Computed values

Li3U2N5 (Cmmm); DFT (PBE); ΔH_f: -1.1 eV atom⁻¹
monoclinic thallium indium disulfide; DFT (r2SCAN); ΔH_f: -0.7 eV atom⁻¹
beta-lithium aluminum hydride; DFT (r2SCAN); ΔH_f: -0.2 eV atom⁻¹ [measured: LiAlH4 (P21/c): formation enthalpy -116.3 kJ/mol (298.15 K)]
tetragonal SrAu₄Cd₂ (I4/mmm); DFT (r2SCAN); ΔH_f: -0.5 eV atom⁻¹
BaSr3O4 (Pm-3m); DFT (r2SCAN); ΔH_f: -2.9 eV atom⁻¹
monoclinic TlSbO₂ (C2/c); vdW-DF-cx; ΔH_f: -1.1 eV atom⁻¹
tetragonal lithium hexafluorotitanate (P4₂/mnm); DFT (PBE); ΔH_f: -3.2 eV atom⁻¹
tetragonal Cs₂TlI₇ (I4/mmm); r2SCAN+rVV10; ΔH_f: -0.8 eV atom⁻¹
ScAlSi (Pnma); DFT (r2SCAN); ΔH_f: -0.6 eV atom⁻¹
Ba2LaInSe5 (Cmc21); r2SCAN+rVV10; ΔH_f: -2.0 eV atom⁻¹
trigonal Eu₂NH₂ (P3̄m1); DFT (r2SCAN); ΔH_f: -0.8 eV atom⁻¹
TiTa2Tc (P4mm); r2SCAN+rVV10; ΔH_f: -0.3 eV atom⁻¹
KOH·2H2O (Pmc21); r2SCAN+rVV10; ΔH_f: -1.2 eV atom⁻¹ [measured: KOH(H2O)2 (phase not stated): formation enthalpy -251.2 kcal/mol (298.15 K)]
orthorhombic BaCdAs (Cmc2₁); DFT (r2SCAN); ΔH_f: -0.9 eV atom⁻¹
PdS2O7 (P21/c); DFT (r2SCAN); ΔH_f: -1.1 eV atom⁻¹
Mo4FeNiB4 (P4/mnc); DFT (r2SCAN); ΔH_f: -0.4 eV atom⁻¹
hexagonal ScIrSn (P6̄2m); DFT (r2SCAN); ΔH_f: -0.9 eV atom⁻¹
hexagonal PbPtO₃ (P6₃); hybrid DFT (HSE06); ΔH_f: -0.7 eV atom⁻¹
orthorhombic NdInF₆ (Imma); DFT (PBE); ΔH_f: -3.2 eV atom⁻¹
tetragonal Rb₂MgHgF₆ (P4/mmm); DFT (r2SCAN); ΔH_f: -2.8 eV atom⁻¹
BeIn2S4 (I-4); DFT (r2SCAN); ΔH_f: -0.9 eV atom⁻¹
SrPtGe3 (I4mm); DFT (PBE); ΔH_f: -0.6 eV atom⁻¹
BiBeCl5 (P21/c); r2SCAN+rVV10; ΔH_f: -1.4 eV atom⁻¹
trigonal Rb₂Sr₃O₄ (P3̄m1); r2SCAN+U; ΔH_f: -2.4 eV atom⁻¹